Calculated properties

formula & symmetry & system & functional & remark & calculated band gap [eV] & observed \\
\hline
GaHgAg$_6$ & P4/mmm & - & DFT-PBEsol & - & 0.0 & - \\
IrFeCaGe$_2$ & I$\bar{4}$m2 & - & PBEsol+SOC & - & 0.0 & - \\
Ag$_3$Rb$_2$CsAs$_2$ & R$\bar{3}$m & (0001) biaxial strain, ε = -3% & DD-RSH-CAM & - & 2.1 & - \\
Al$_4$PAsSb$_2$ & I$\bar{4}$2m & - & GW (G0W0@HSE06) & - & 1.8 & - \\
Ta$_6$Ti$_2$Zr & C2/m & - & DFT-PBEsol & - & 0.0 & - \\
CoSr$_2$SbO$_6$ & I4/m & - & DFT-HSE06 & not the ground state; doubtful: the run may have ended in a false, metastable or unconverged electronic or spin state & 2.3 & - \\
Zn$_6$Si$_2$NF & Fm$\bar{3}$m & - & HLE17 & - & 0.0 & - \\
Ga$_4$InHgSe$_8$ & P$\bar{4}$2m & - & DFT-HSE06 & - & 0.0 & - \\
InNiPtMg & F$\bar{4}$3m & - & DFT (LDA) & - & 0.0 & - \\
4H-SiC & - & starting from the P63mc structure & DFT (LDA) & - & 2.3 & band gap 3.26 eV (4H, 300 K) \\
Tl$_2$GeClBr$_3$ & Immm & - & rSCAN & - & 1.3 & - \\
HfNa$_2$BaSe$_4$ & I$\bar{4}$2m & - & M06 & - & 4.0 & - \\
ZrSiC$_2$ & P3m1 & (0001) biaxial strain, ε = +1.5% & DFT-r2SCAN & - & 0.8 & - \\
SrAu2GeS2Se2 & P21212 & P21212 order with 54% unlike pairs & DFT-HSE06 & doubtful: the cells may differ in a second way, such as a distortion that only some of them made, so their differences needn't come from the stated change & 2.0 & - \\
Au$_5$K$_7$Sb$_4$O$_{16}$ & P2 & - & OFR2 & - & 1.1 & - \\
TaV2Ni6Mg3 & Cmmm & - & DFT-PBEsol & - & 0.0 & - \\
corundum-type V$_2$O$_3$ & R$\bar{3}$c & - & AM05 & - & 0.0 & V2O3 (phase not stated): band gap 0.6 eV (approximate, insulating phase below about 150 K) \\
Hf$_2$CaSrO$_6$ & P4/mmm & - & DFT-PBEsol & - & 3.7 & - \\
Pt$_3$W & R$\bar{3}$m & - & HISS & - & 0.0 & - \\
SnAl$_4$SiTe$_2$ & I$\bar{4}$ & (001) biaxial strain, ε = +1% & DFT-HSE06 & - & 1.6 & - \\
Y$_3$La$_5$Sb$_8$ & R$\bar{3}$m & +2.25% biaxial strain parallel to (0001), zero out-of-plane strain & vdW-DF3-opt1 & - & 0.0 & - \\
AgCsO$_2$ & Cmcm & - & evGW0@r²SCAN & - & 3.6 & - \\
NiHfGe$_2$ & Pmn2$_1$ & (100) biaxial strain, ε = -1.5% & WC & - & 0.0 & - \\
Cu$_2$SiSe$_3$ & P2$_1$/c & (001) biaxial strain, ε = +0.75% & DFT-HSE06 & doubtful: the k-points may have missed a band edge, or a crossing of bands & 2.0 & - \\